Calculated properties

* indium antimonide: r²SCAN isotropic aggregate VP 3.587 km s⁻¹, vt (polycrystal) 1.976 km s⁻¹, Debye temperature derived from elastic moduli 200.0 K; vs experiment: longitudinal speed of sound = 3.4 km/s, transverse speed of sound = 1.91 km/s (293 K), Debye temperature = 200 K (zincblende, from elastic constants)
* Mn3ZnF8 (C222, #21), neutral point defect V_F (site 1 of 3), 36-atom supercell, referenced to the pure elements: HSE06 (remark: not the ground state) formation enthalpy 5.64 eV
* CoNiPt2 (P4/mmm): rMS-RPBEl density of electronic states g(E) within roughly 0.4 eV on either side of the Fermi level 0.834 states/eV per atom, spin polarization near the Fermi level -38.25 %, largest local spin magnetic moment μ_spin 2.092 μB
* Sc2PTe2 (R-3m), sheet, 2 layers: LDA calculated energy gap 0.00 eV
* TaSe2 (R-3m), sheet, 3 layers: r²SCAN+D3(BJ) density of electronic states g(E) within roughly 0.2 eV on either side of the Fermi level 0.547 states/eV per atom
* Mo2STe2Se (Pm): revTPSS density of electronic states g(E) within roughly 0.4 eV on either side of the Fermi level 0.343 states/eV per atom
* RuCoPbO6 (P312), (11-20) surface, 5.0 Å film: GGA-PBEsol ionization potential 5.75 eV
* Na2Fe2OSe2 (I4/mmm, #139), (100) slab, 4.0 Å thick layer: GGA-PBEsol density of electronic states g(E) within roughly 0.2 eV on either side of the Fermi level 0.267 states/eV per atom, spin polarization near the Fermi level -63.95 %, largest local spin magnetic moment μ_spin 3.179 μB
* TiNbMoZn (P4mm, #99): GGA-PBEsol formation enthalpy -0.15 eV/atom
* CdBe2S3 (Cc, #9): PBEsol+D3 calculated energy gap 2.96 eV
* SrSnS2 (P21/m), (100) surface, 4.2 Å film: GGA-PBEsol ionization potential 4.50 eV
* Ru3Ga2Al (Cmmm), (100) surface, 8.4 Å film: HSE06 electron work function 4.82 eV
* ZrAg4 (I4/m, #87), (110) slab, 18.5 Å thick layer: MEAM (force field) specific surface energy 1.12 J m⁻²
* Ti4CuNiAl6 (P-3m1): MS1 net spin moment 0.33 Bohr magnetons per atom
* TaNbInC (P-6m2, #187), point defect Zr_Ta, substitution level 1/8: GGA-PBEsol density of electronic states g(E) within roughly 0.4 eV on either side of the Fermi level 0.412 states/eV per atom
* Ti2NbPd8 (C2/m, #12), (001) slab, 18.0 Å thick layer: optB88-vdW calculated energy gap 0.00 eV
* SiSe2 (P21/c), Pd substituting for Si (site 2 of 2), 1 in 8: HSE06+D3(BJ) (remark: doubtful: this method may have relaxed the cell to another structure than the given one) ΔE_sub 2.40 eV
* Sc3Pd2In3 (P-62m, #189), neutral point defect In_Sc, 24-atom simulation cell: HISS density of electronic states g(E) within roughly 0.4 eV on either side of the Fermi level 0.431 states/eV per atom
* MnBiSe2Br (Pnma, #62): HSE06 (remark: not the ground state) calculated energy gap 1.88 eV
* La2PdCu3As4 (P-4m2), neutral Pd-on-Cu antisite (5-fold site), 30-atom cell, from the pure elements: GGA-PBEsol formation enthalpy -0.65 eV
* Co2PdNi2 (R-3m, #166), (10-11) slab, 6.6 Å thick layer: TM net spin moment 1.08 Bohr magnetons per atom
* LaInOSe2 (Aem2, #39), (110) slab, 5.3 Å thick layer: r²SCAN ionization potential 5.59 eV
* SrVO2H (P4/mmm, #123), point defect Ni_V, substitution level 1/8: r²SCAN ΔE_sub 2.37 eV
* YNi3Cu2 (P6/mmm, #191), point defect Al_Ni, substitution level 1/18: GGA-PBEsol ΔE_sub -0.88 eV